DFT results

* Zr4N4BrClI2 (space group No. 39): SOGGA hole effective mass (harmonic mean over directions) 0.734 m_e
* Ti3Pt2NiSi3 (space group P3m1), -2% uniaxial strain along [11-20]: LAK hole effective mass (harmonic mean over directions) 0.895 m_e
* Li2AgAsI6 (space group R-3), at 2 GPa: r2SCAN hole effective mass (harmonic mean over directions) 0.533 m_e
* CdZnCs4Sb2H2 (space group No. 6), +1% uniaxial strain along [001], other dimensions held: PBEsol (remark: doubtful) hole effective mass (harmonic mean over directions) 0.383 m_e
* C14H14Cl2HgN2O (space group No. 2): vdW-DF3-opt1 (remark: doubtful) hole effective mass (harmonic mean over directions) 3.106 m_e
* ordered MgSe0.125Te0.875 (space group No. 42), +0.75% biaxial strain in the (100) plane: TASK hole effective mass (harmonic mean over directions) 0.778 m_e
* Zn3HgCdSe5 (space group No. 44), +3% biaxial strain in the (001) plane: mBJ hole effective mass (harmonic mean over directions) 0.395 m_e
* InAgTe2 (space group No. 4): r2SCAN hole effective mass (harmonic mean over directions) 0.204 m_e, median photon energy hν for optical transitions 3.468 eV, configurational energy (Pna21 ordering taken as zero) 31.36 meV/atom
* ZnCa2Te3 (space group No. 71): mTASK hole effective mass (harmonic mean over directions) 0.390 m_e
* Cd6PbZn3S2Te8 (space group No. 1): r2SCAN hole effective mass (harmonic mean over directions) 1.494 m_e
* C2H3P (space group Cmc21), on the lattice of C2H3As: rVV10 hole effective mass (harmonic mean over directions) 2.303 m_e
* C14H4Se12 (space group No. 2): r²SCAN+D3(BJ) hole effective mass (harmonic mean over directions) 1.340 m_e
* Al7P6Sb (space group No. 8): BEEF-vdW hole effective mass (harmonic mean over directions) 0.369 m_e
* AlInS3 (space group No. 194), +2% biaxial strain in the (10-10) plane: r2SCAN (remark: doubtful) hole effective mass (harmonic mean over directions) 0.857 m_e
* 2H-SnS2 (space group No. 164): LDA (remark: doubtful) hole effective mass (harmonic mean over directions) 0.546 m_e
* BiScNa2Se2S2 (space group No. 10), +1.5% biaxial strain in the (001) plane, other dimensions held: PBEsol hole effective mass (harmonic mean over directions) 0.398 m_e, median photon energy hν for optical transitions 4.001 eV, elastic strain energy 3.620 meV/atom, mean in-plane stress (negative in compression) 1.762 GPa
* SnCaSb2O8 (space group No. 12), on the lattice of SrSnSb2O8: PBEsol (remark: doubtful) hole effective mass (harmonic mean over directions) 2.562 m_e
* Sr4Li4As3P (space group No. 6): PBEsol+D3(BJ) hole effective mass (harmonic mean over directions) 0.294 m_e
* wurtzite MgSe (space group P63mc), -0.75% uniaxial strain along [11-20]: TASK hole effective mass (harmonic mean over directions) 0.771 m_e
* BiSn2LaO6 (space group No. 148), +1.5% uniaxial strain along [11-20], other dimensions held: optB88-vdW hole effective mass (harmonic mean over directions) 1.349 m_e
* Al4Ga4TeSe7 (space group No. 156), +0.75% biaxial strain in the (0001) plane: rev-vdW-DF2 hole effective mass (harmonic mean over directions) 0.285 m_e, elastic strain energy 0.868 meV/atom, mean in-plane stress (negative in compression) 0.769 GPa
* NaCl-type BaO: r2SCAN hole effective mass (harmonic mean over directions) 1.014 m_e
* orthorhombic WO3 (space group No. 60), at 4 GPa: r2SCAN (remark: doubtful: the result may have an error that comes from the set-up or the analysis) hole effective mass (harmonic mean over directions) 1.806 m_e
* C30H20 (space group No. 2), at 2 GPa: HISS (remark: doubtful) hole effective mass (harmonic mean over directions) 5.045 m_e